DFT results

- orthorhombic RhIrO4 (space group No. 65): r2SCAN meta-GGA crystal density 9.47 g/cm3, ΔE vs. competing phases -8 meV atom⁻¹, cohesive energy (E_coh) 4.97 eV atom⁻¹, density of states at the Fermi energy 0.43 per eV per atom
- tetragonal Sr4As2O (space group No. 139): DFT (PBEsol) crystal density 4.59 g/cm3